Calculations on dissociative ionization of gaseous SnH<sub>2</sub>(SiH<sub>3</sub>) by electron impact to give rearranged SnH(SiH<sub>3</sub>)⁺, neutral H and 2 outgoing electrons with B2GP-PLYP-D3(BJ)//ωB97X-D3(BJ) (remark: not checked against measurements) yield an E<sub>th</sub> (thermochemical, 0 K) of 9.35 eV.

Calculations on the gas-phase dissociative ionization e⁻ + SiFCl → SiF + Cl⁺ + 2 e⁻ with ωB97M-V//ωB97X-D3(BJ) (remark: not checked against measurements) yield an E<sub>th</sub> (thermochemical, 0 K) of 17.73 eV.

Calculations on the gas-phase dissociative electron attachment e⁻ + GaCl2(NSi2H6) → GaCl2 + NSi2H6⁻ with CCSD(T)//ωB97X-D3(BJ) (remark: not checked against measurements) yield an E<sub>th</sub> (thermochemical, 0 K) of 1.07 eV.

With B2GP-PLYP-D3(BJ)//ωB97X-D3(BJ), we obtain for the gas-phase dissociative electron attachment e⁻ + SiH3(dmp) → SiH2(dmp) + H⁻ (dmp: 3-dimethylaminopropyl) (remark: not checked against measurements) an E<sub>th</sub> (thermochemical, 0 K) of 3.24 eV.

Calculations on the gas-phase dissociative electron attachment e⁻ + TeH(OSiMe3) → TeH + OSiMe3⁻ with B2GP-PLYP-D3(BJ)//ωB97X-D3(BJ) (remark: not checked against measurements) yield an E<sub>th</sub> (thermochemical, 0 K) of -0.26 eV.

With ωB97M-V//ωB97X-D3(BJ), we obtain for the gas-phase dissociative ionization e⁻ + AsI3 → AsI2⁺ + I + 2 e⁻ (remark: not checked against measurements) an E<sub>th</sub> (thermochemical, 0 K) of 9.88 eV.

Calculations on the polar dissociation of an isolated SO(OH)<sub>2</sub> molecule to S(OH)<sub>2</sub>⁺ and O⁻ by electron impact (parent molecule: sulfurous acid) with CCSD(T)//ωB97X-D3(BJ) (remark: not checked against measurements) yield an E<sub>th</sub> (thermochemical, 0 K) of 12.38 eV.

With ωB97M-V//ωB97X-D3(BJ), we obtain for electron-impact dissociative attachment of CrF<sub>4</sub> gas forming CrF<sub>3</sub> and F⁻ (remark: not checked against measurements) an E<sub>th</sub> (thermochemical, 0 K) of 0.37 eV.

With CCSD(T)//ωB97X-D3(BJ), we obtain for dissociative electron ionisation of an isolated RhClBr<sub>2</sub> molecule giving neutral RhClBr, Br⁺ and 2 outgoing electrons (remark: not checked against measurements; a ground state's spin is unsure) an E<sub>th</sub> (thermochemical, 0 K) of 13.44 eV.

Calculations on the gas-phase dissociative ionization e⁻ + MoCp(OMe) → Mo(OMe) + Cp⁺ + 2 e⁻ with PBE0-D3(BJ)//ωB97X-D3(BJ) (remark: not checked against measurements) yield an E<sub>th</sub> (thermochemical, 0 K) of 12.31 eV.

Calculations on the MoCl<sub>4</sub>⁻ + Cl dissociation channel of electron attachment to an isolated MoCl<sub>5</sub> molecule with PBE0-D3(BJ)//ωB97X-D3(BJ) (remark: not checked against measurements) yield an E<sub>th</sub> (thermochemical, 0 K) of -0.84 eV.

With CCSD(T)//ωB97X-D3(BJ), we obtain for dissociative electron ionisation of an isolated ClCO molecule giving neutral CCl, O⁺ and 2 outgoing electrons (remark: not checked against measurements) an E<sub>th</sub> (thermochemical, 0 K) of 20.64 eV.

Calculations on the polar dissociation of an isolated IrCl(CO)<sub>3</sub> molecule to Ir(CO)<sub>3</sub>⁺ and Cl⁻ by electron impact with B2GP-PLYP-D3(BJ)//ωB97X-D3(BJ) (remark: not checked against measurements) yield an E<sub>th</sub> (thermochemical, 0 K) of 8.22 eV.

With CCSD(T)//ωB97X-D3(BJ), we obtain for the gas-phase EI fragmentation ZrFCl<sub>3</sub> + e⁻ → [ZrCl<sub>3</sub>]⁺ + F + 2e⁻ (remark: not checked against measurements) an E<sub>th</sub> (thermochemical, 0 K) of 14.41 eV.

Calculations on the gas-phase dissociative electron attachment e⁻ + Ge(iPr)Cl3 → Ge(iPr)Cl2 + Cl⁻ with PBE0-D3(BJ)//ωB97X-D3(BJ) (remark: not checked against measurements) yield an E<sub>th</sub> (thermochemical, 0 K) of 0.43 eV.

With PBE0-D3(BJ)//ωB97X-D3(BJ), we obtain for the polar dissociation of an isolated MoCl<sub>2</sub>Br<sub>3</sub> molecule to MoClBr<sub>3</sub>⁺ and Cl⁻ by electron impact (remark: not checked against measurements) an E<sub>th</sub> (thermochemical, 0 K) of 6.81 eV.

Calculations on the gas-phase dissociative ionization e⁻ + SiHI2 → SiHI⁺ + I + 2 e⁻ with ωB97M-V//ωB97X-D3(BJ) (remark: not checked against measurements) yield an E<sub>th</sub> (thermochemical, 0 K) of 10.53 eV.

Calculations on dissociative electron ionisation of an isolated RuF<sub>2</sub> molecule giving neutral RuF, F⁺ and 2 outgoing electrons with B2GP-PLYP-D3(BJ)//ωB97X-D3(BJ) (remark: not checked against measurements) yield an E<sub>th</sub> (thermochemical, 0 K) of 22.56 eV.

With B2GP-PLYP-D3(BJ)//ωB97X-D3(BJ), we obtain for electron-impact dissociative attachment of CHFClI gas forming CHClI and F⁻ (remark: not checked against measurements) an E<sub>th</sub> (thermochemical, 0 K) of 1.09 eV.

With CCSD(T)//ωB97X-D3(BJ), we obtain for the gas-phase DEA reaction CHF=CF + e⁻ → CHFC + F⁻ (parent molecule: 1,2-difluorovinyl radical) (remark: not checked against measurements) an E<sub>th</sub> (thermochemical, 0 K) of 0.92 eV.

Calculations on the polar dissociation of an isolated WO(NH<sub>2</sub>)<sub>2</sub> molecule to W(NH<sub>2</sub>)<sub>2</sub>⁺ and O⁻ by electron impact with PBE0-D3(BJ)//ωB97X-D3(BJ) (remark: not checked against measurements) yield an E<sub>th</sub> (thermochemical, 0 K) of 12.83 eV.

Calculations on the polar dissociation of an isolated WF<sub>5</sub>(SH) molecule to WF<sub>4</sub>(SH)⁺ and F⁻ by electron impact with ωB97M-V//ωB97X-D3(BJ) (remark: not checked against measurements) yield an E<sub>th</sub> (thermochemical, 0 K) of 9.65 eV.

Calculations on the gas-phase dissociative electron attachment e⁻ + Sn(tBu)(NMe2) → Sn(tBu)⁻ + NMe2 with B2GP-PLYP-D3(BJ)//ωB97X-D3(BJ) (remark: not checked against measurements) yield an E<sub>th</sub> (thermochemical, 0 K) of 1.70 eV.

With B2GP-PLYP-D3(BJ)//ωB97X-D3(BJ), we obtain for the gas-phase EI fragmentation CH<sub>3</sub>CHF<sub>2</sub> + e⁻ → [CH<sub>3</sub>CF<sub>2</sub>]⁺ + H + 2e⁻ (parent molecule: 1,1-difluoroethane) (remark: this method's mean absolute error is over its lab check's limit) an E<sub>th</sub> (thermochemical, 0 K) of 11.93 eV.